Simulation summary

Within r2SCAN on HSE06 geometries, a Pt_Hf center in ordered Hf₀.₅Zr₀.₅O₂ (Pc, #7) (polar orthorhombic phase, Hf and Zr in alternate (001) planes, charge -3, spin 1/2, about C1 symmetry, nucleus: O with 1 Hf at 1.99 Å, 1 Zr at 2.07 Å and 1 Pt at 2.26 Å, 2.26 Å from the atom with the most spin) (remark: this charge is never the stable one) is found to have a nuclear quadrupole coupling constant of ¹⁷O of -3.61 MHz and an integrated spin magnetization in the atom's Voronoi volume of 0.143 electrons.
Within r2SCAN on HSE06 geometries, the Liᵢ–Y_Hf pair in monoclinic hafnium oxide (P2₁/c, #14) (charge -1, spin 1/2, about C1 symmetry, nucleus: O with 4 Hf at 2.11 to 2.25 Å, 2.14 Å from the atom with the most spin) (remark: this charge is never the stable one) is found to have a nuclear quadrupole coupling constant of ¹⁷O of -0.67 MHz and an integrated spin magnetization in the atom's Voronoi volume of 0.085 electrons.
Within r2SCAN on HSE06 geometries, a W_Zr center in monoclinic zirconia (P2₁/c, #14) (charge 0, spin 1, about C1 symmetry, nucleus: O with 1 W at 2.15 Å and 3 Zr at 2.16 to 2.27 Å, 2.15 Å from the atom with the most spin) is found to have a nuclear quadrupole coupling constant of ¹⁷O of -1.90 MHz and an integrated spin magnetization in the atom's Voronoi volume of 0.062 electrons.
The N_O–Hf_Al pair in α-alumina (R3̄c, #167) (charge -1, spin 1/2, about C1 symmetry, nucleus: O with 3 Al at 1.81 to 2.05 Å and 1 Hf at 2.21 Å, 2.21 Å from the atom with the most spin) was studied in r2SCAN on HSE06 geometries (remark: the sign means little, as η is near 1), where its nuclear quadrupole coupling constant of ¹⁷O equals 2.30 MHz.
Hf on Si's site next to interstitial Na in alpha-quartz SiO2 (P3221) (charge 0, spin 1/2, about C1 symmetry, nucleus: O with 1 Si at 1.58 Å, 1 Hf at 2.01 Å and 1 Na at 2.12 Å, 2.01 Å from the atom with the most spin) was studied in r2SCAN on HSE06 geometries (remark: this charge is never the stable one), where its nuclear quadrupole coupling constant of ¹⁷O equals -3.25 MHz and its integrated spin magnetization in the atom's Voronoi volume equals 0.047 electrons.
Co on Ti's site in rutile TiO2 (P42/mnm) (charge +2, spin 3/2, about Cs symmetry, nucleus: O with 1 Co at 1.81 Å and 2 Ti at 2.22 to 2.24 Å, 2.57 Å from the atom with the most spin) was studied in r2SCAN on HSE06 geometries (remark: a lower, rearranged state exists), where its nuclear quadrupole coupling constant of ¹⁷O equals -7.25 MHz and its integrated spin magnetization in the atom's Voronoi volume equals 0.671 electrons.